| Crystal | Case | Theory | Remark | Result |
|---|---|---|---|---|
| O occupying an interstitial site under the Al-terminated (110) surface of gamma-TiAl | indices of the four-atom cell, the most weakly bound atom of an adsorbed layer of 10.2 O atoms/nm² (7 per cell), with the others left on the surface, most stable site up to 2.15 Å deep | rev-vdW-DF2 | metastable, as a structure with another adatom moved lies lower | vibrational frequency of O in the fixed host (lowest of three modes) 277 cm⁻¹; vibrational frequency of O in the fixed host (middle of three modes) 406 cm⁻¹; vibrational frequency of O in the fixed host (highest of three modes) 575 cm⁻¹ |
| an extra O atom in amorphous Ti35Si22N43 | in one cell, at the most stable site, with nearby atoms Si 1.67, Si 1.70, Ti 2.27 Å away | r²SCAN | a most stable site has a host atom moved to another place, and a lower one may have been missed; a learned potential made the glass | vibrational frequency of O in the fixed host (lowest of three modes) 323 cm⁻¹; vibrational frequency of O in the fixed host (middle of three modes) 515 cm⁻¹; vibrational frequency of O in the fixed host (highest of three modes) 813 cm⁻¹ |
| atomic O on the Si/Ti-terminated TiSi(210) surface | axes b < c < a, the most weakly bound atom of an adsorbed layer of 10.3 O atoms/nm² (10 per cell), with the others left on the surface, most stable site | rev-vdW-DF2 | - | vibrational frequency of O in the fixed host (lowest of three modes) 312 cm⁻¹; vibrational frequency of O in the fixed host (middle of three modes) 433 cm⁻¹; vibrational frequency of O in the fixed host (highest of three modes) 569 cm⁻¹ |
| transition state for O diffusion into Al/Co-terminated CoAl(110) | the most weakly bound atom of an adsorbed layer of 4.4 O atoms/nm² (3 per cell), with the others left on the surface, between its most stable site up to 2.15 Å deep and that 2.15 to 4.3 Å deep | rev-vdW-DF2 | - | vibrational frequency of O in the fixed host (lower of two modes across the path) 316 cm⁻¹; vibrational frequency of O in the fixed host (higher of two modes across the path) 704 cm⁻¹ |